Simulation summary

Within GGA-PBEsol, the (110) surface of cubic ordered RuGe$_{0.5}$Si$_{0.5}$ (space group Fm$\bar{3}$m) (film 4.2 angstroms in thickness) is found to have a work function of 4.86 eV. A neutral H interstitial in MgCdSSe (space group P3m1) (48-atom cell) was studied in LAK (remark: doubtful: the moment doesn't fit the electron count, so bands are partly filled on this k-mesh), where its net spin moment of the cell equals 0.778 μB and its largest spin moment on one atom equals 0.149 μB. A neutral Hf vacancy (site 4 of 5) in monoclinic Hf$_5$ZrN$_4$O$_6$ (space group Cm) (32-atom supercell, referenced to the pure elements) was studied in r2SCAN+D3(BJ)-ATM, where its formation energy equals 14.14 eV. Within r2SCAN+SOC, a neutral Ga vacancy (next to 3 Ru and 6 Sc) in ScRuGa (space group P-62m) (27-atom cell) is found to have a density of states within about 0.4 eV of the Fermi level of 0.506 states/eV per atom. Within rev-vdW-DF2, monoclinic Bi$_2$Sb$_2$STe$_5$ (space group Cm) (remark: doubtful: the gap is so narrow that the bands may be crossed or inverted) is found to have a calculated band gap of 0.05 eV. trigonal LaGa$_2$Si$_2$ (space group P$\bar{3}$m1) was studied in HSE, where its density of states within about 0.4 eV of the Fermi level equals 0.281 states/eV per atom. Within r²SCAN, Nb substituting for Cu in 3R-YCuO$_2$ (Nb doping level: 14.3%) (remark: doubtful: the cells may differ in a second way, such as a distortion that only some of them made, so their differences needn't come from the stated change) is found to have a largest spin moment on one atom of 0.736 μB. A neutral B-on-Si antisite defect in orthorhombic Co$_5$B$_2$Si (space group Fmmm) (32-atom supercell, referenced to the pure elements) was studied in HSE (remark: doubtful: it includes the strain energy of another functional's geometry), where its formation energy equals 0.91 eV. Within r²SCAN, a neutral Mg vacancy (13-fold site) in rhombohedral Mg$_4$Ag$_2$Cu (space group R$\bar{3}$m) (supercell of 28 atoms) is found to have a mean outward shift of the defect site's first shell of neighbours of -0.204 Å and a largest shift of a host atom of 2.243 Å. monoclinic Zn$_2$Ga$_2$N$_2$SO (space group Pm) was studied in SevenNet-l3i5 (machine-learned potential), where its shear modulus (Hill average) equals 47.65 GPa, its Young's modulus (Hill average) equals 126.0 GPa, its highest zone-centre vibration of the computed cell equals 583.0 cm⁻¹, its energy of mixing from ZnGaNO and ZnGaNS in the Pmc21 structure equals 62.19 meV/atom, its Poisson's ratio (Hill average) equals 0.323 and its longitudinal speed of sound in a polycrystal equals 5.918 km/s. The (110) surface of monoclinic YAu$_8$Al$_2$ (space group C2/m) (film 8.1 angstroms in thickness) was studied in SG4, where its density of states within about 0.2 eV of the Fermi level equals 0.339 states/eV per atom. Re substituting for Mg in rock-salt magnesium selenide (space group Fm$\bar{3}$m) (1 of 16 replaced) was studied in PBEsol+SOC (remark: doubtful), where its net spin moment of the cell equals 0.460 μB, its largest spin moment on one atom equals 0.335 μB and its largest orbital moment on one atom, in size equals 0.436 μB. The (100) surface of tetragonal AgIn$_5$Sb (space group I4mm) (film 6.6 angstroms in thickness) was studied in PET-OMat-S (machine-learned potential) (remark: doubtful: the cells may differ in a second way, such as a distortion that only some of them made, so their differences needn't come from the stated change), where its surface energy equals 0.28 J/m2. The (100) surface of tetragonal Na$_2$AgPO$_4$ (space group I$\bar{4}$2m) (film 4.8 angstroms in thickness) was studied in r²SCAN, where its surface energy equals 0.48 J/m2. A neutral N vacancy in hexagonal MnWN$_2$ (space group P6$_3$/mmc) (32-atom supercell, referenced to the pure elements) was studied in GGA-PBEsol, where its formation energy equals 2.23 eV. Within mTASK, a freestanding sheet of CdI2-type cobalt bromide (N = 2 layers) is found to have an electron affinity of 4.17 eV. The (001) surface of orthorhombic ytterbium(II) bromide (space group Pbcn) (film 10.8 angstroms in thickness) was studied in r²SCAN, where its electron affinity equals 2.60 eV. Within r2SCAN+SOC, the (11$\bar{2}$0) surface of rhombohedral BaSrIrGa (space group R3m) (film 6.5 angstroms in thickness) is found to have a density of states within about 0.2 eV of the Fermi level of 0.770 states/eV per atom. Within GGA-PBEsol, hexagonal BaRh$_6$Si$_4$ (space group P$\bar{6}$m2) is found to have an elastic constant C33 of 287.2 GPa, an elastic constant C44 of 101.4 GPa and a Poisson's ratio (Hill average) of 0.303. Within r²SCAN, the (100) surface of Si7C (space group I-42m) (10.3 Å film) is found to have an electron affinity of 4.65 eV. Within r2SCAN+SOC, Si substituting for Al (site 2 of 3) in tetragonal La$_2$PtCu$_3$Al$_4$ (space group P$\bar{4}$m2) (1 of 16 replaced) is found to have a density of states within about 0.4 eV of the Fermi level of 0.571 states/eV per atom. Within r²SCAN, tetragonal Re$_8$CrFeSi$_6$ (space group I$\bar{4}$2m) is found to have a volume of 13.2 Å³/atom. tetragonal Ag$_{12}$Sn$_2$BiSb (space group I4/mmm) was studied in mBEEF, where its volume equals 19.2 Å³/atom. The (101) surface of Hf8Sn (space group I4/mmm) (7.8 Å film) was studied in WC, where its density of states within about 0.2 eV of the Fermi level equals 1.327 states/eV per atom.